Formula  Symmetry  Method  net spin moment [μB per atom]
Li4BeN2  R-3m  HSE06  0.00